Simulation summary

Au2In2S3Se in No. 5 by DFT-r2SCAN → volume 25.5 Å³/atom